Computed values

Compound  Space group  Theory  Hole effective mass m_h* harmonically averaged over directions [m_0]
AgScSe2  P2/m  vdW-DF2  0.306
Al3GaB2As6  P3m1  r²SCAN  0.227